{"formula": "InGaZnO₄ (amorphous, low density, 4.75 g/cm³)", "case": "O atom (bonded to 2 Ga and 1 Zn at 1.86 to 1.98 Å), defect-free, quenched sample 5", "xc": "r²SCAN with semicore states", "remark": "such values missed their lab check; a learned potential made the glass", "nuclear quadrupole coupling constant C_Q of ¹⁷O [MHz]": 4.25}